{"compound": "Sr2HfZrSb4", "space_group": "P2/m", "system": "on the lattice of Ca2HfZrSb4", "method": "HSE06", "calculated band gap [eV]": 0.00}
{"compound": "orthorhombic Ta3WAl12", "space_group": "Immm", "system": "+3% biaxial strain in the (001) plane", "method": "EAM (force field)", "volume [Å³/atom]": 17.5}
{"compound": "rhombohedral LiIrSn2O6", "space_group": "R3", "method": "MACE-MPA-0 (machine-learned potential)", "shear modulus (Hill average) [GPa]": 55.71, "Young's modulus (Hill average) [GPa]": 142.1, "elastic constant C11 [GPa]": 187.4, "elastic constant C12 [GPa]": 73.93, "elastic constant C13 [GPa]": 70.44, "elastic constant C33 [GPa]": 149.3}
{"compound": "trigonal Ti6O", "space_group": "P-31m", "system": "-1% uniaxial strain along [0001]", "method": "PBEsol", "density of states within about 0.2 eV of the Fermi level [states/eV per atom]": 0.737, "energy relative to the unstrained cell [meV/atom]": 0.972, "uniaxial stress, positive in tension [GPa]": -2.240}
{"compound": "tetragonal Ti2Cu2WRu3", "space_group": "P4mm", "method": "HSE06", "remark": "without LO-TO splitting", "highest zone-center phonon frequency [cm-1]": 374}
{"compound": "tetragonal Ti5WCo4", "space_group": "P4/mmm", "method": "HISS", "density of states within about 0.2 eV of the Fermi level [states/eV per atom]": 0.591}
{"compound": "trigonal ordered Cd0.75Zn0.25S0.75Te0.25", "space_group": "P3m1", "system": "at 1 GPa", "method": "PET-OMAD-S (machine-learned potential)", "volume [Å³/atom]": 25.0}
{"compound": "tetragonal FeCoIn", "space_group": "I4mm", "method": "LDA", "net magnetic moment [μB/atom]": 1.23}
{"compound": "orthorhombic Ag5Al7", "space_group": "Amm2", "method": "r2SCAN", "calculated band gap [eV]": 0.00}
{"compound": "trigonal In2AlAs2Sb", "space_group": "P-3m1", "system": "-0.5% biaxial strain in the (0001) plane", "method": "r2SCAN", "strain normal to the (0001) plane [%]": 0.486}
{"compound": "monoclinic ordered ZrPtSn0.25Ge0.25Si0.5", "space_group": "Pm", "system": "-1.2% uniaxial strain along [001]", "method": "r2SCAN", "hole mass (harmonic mean over directions) [m_e]": 0.427, "energy relative to the unstrained cell [meV/atom]": 1.697, "uniaxial stress, positive in tension [GPa]": -2.293}
{"compound": "trigonal Zr4Si2CN", "space_group": "P-3m1", "system": "on the lattice of Ti4Si2CN", "method": "MACE-MPA-0 (machine-learned potential)", "shear modulus (Hill average) [GPa]": 106.0, "Young's modulus (Hill average) [GPa]": 292.6, "elastic constant C11 [GPa]": 463.4, "elastic constant C12 [GPa]": 342.5, "elastic constant C13 [GPa]": 376.4, "elastic constant C33 [GPa]": 578.5}